Computed values

amorphous In-Ga-Zn oxide (In:Ga:Zn = 1:4:1), O atom (bonded to 1 In, 1 Ga and 1 Zn; 3.48 Å from the defect) at an O vacancy holding one H (charge -1; as H on metal; the missing O was bonded to 3 Ga; nearest metals Ga at 1.5 Å, Ga at 2.1 Å, Ga at 2.4 Å, Ga at 3.7 Å and Ga at 3.8 Å); DFT (r2SCAN) (remark: such values missed their lab check; a learned potential made the glass; metals trap two of the electrons, and in HSE06 such forms are almost never as stable as charge +1; the sign means little, as η is near 1); quadrupole coupling C_Q of ¹⁷O: -4.04 MHz; field-gradient asymmetry η: 0.95
amorphous Ga-Zn mixed oxide with a molar Ga-to-Zn ratio of 2:1, O atom (bonded to 2 Ga and 1 Zn; 2.87 Å from the defect) at an O vacancy (charge 0; the missing O was bonded to 2 Ga and 1 Zn; nearest metals Ga at 1.5 Å, Ga at 1.5 Å, Zn at 2.3 Å, Ga at 2.9 Å and Ga at 3.3 Å); LAK on r²SCAN geometries (remark: such values missed their lab check; a learned potential made the glass); quadrupole coupling C_Q of ¹⁷O: 4.92 MHz
Si(100)-(2×1), with one H on each dimer atom, band of the bend of CH bonded to two C and Si (mixed with the bend of CH bonded to two C; C-C stretch of CH bonded to two C; the highest in wavenumber of 3 such; one mode per cell) at the reacting site after the step Si-H* + CoCp2 → Si-C5H5* + CoH(C5H5), 1.2 nm² cell; DFT-PBEsol (remark: not checked against measurements; the product may have lower forms); infrared intensity (per cell, field normal to the surface): 0.3 km/mol
the reaction Me-amd* → CH3CNCH3* + CH3N* on Al-terminated NiAl(100), Me-amd: N,N'-dimethylacetamidinate; rev-vdW-DF2 (remark: not checked against measurements); reaction energy (each species adsorbed separately): -0.27 eV
anatase TiO2 (I41/amd), Sc on Ti's site, net spin 1 μB at charge 0 and 0 μB at charge -1; hybrid DFT (HSE06) (remark: the same atoms are lower as another defect; such barriers missed their lab check, and real ones can be far lower); classical capture barrier from the configuration-coordinate curves (electron capture at charge 0): 0.37 eV
amorphous In-Ga mixed oxide with a molar In-to-Ga ratio of 1:2, O atom (neighbours Ga at 1.82 Å (which has 4 O), Ga at 1.85 Å (4 O), In at 2.16 Å (6 O); 3.89 Å from the defect) at an O vacancy (charge +2; the missing O was bonded to 1 In and 2 Ga; nearest metals Ga at 2.1 Å, Ga at 2.2 Å, In at 2.9 Å, In at 3.3 Å and Ga at 3.4 Å); LAK with a full core hole on r²SCAN geometries (remark: such values missed their lab check; a learned potential made the glass); shift of the onset of the O K-edge absorption (relative to the same atom without the defect): 0.32 eV; shift of the centroid of the O K-edge absorption (relative to the same atom without the defect): -0.40 eV
rock salt ZnO with Li on 8.33% of the cation sites and Al on 8.33% of the cation sites, stress-free, one quasi-random Zn40Li4Al4O48 cell; DFT (LDA) (remark: the same calculation in HSE06 missed its lab check); calculated band gap (counting any defect levels): 1.49 eV
clean silver (111) surface, ordered monolayer of the alcohol C4H10O (R-OH → RO* + ½ H2, R = butyl), 4.63 molecules per nm², 1 per cell; r²SCAN+rVV10 on rev-vdW-DF2 geometries (remark: this kind of calculation missed its lab check; such changes were mostly too negative); change in work function on coating: -0.81 eV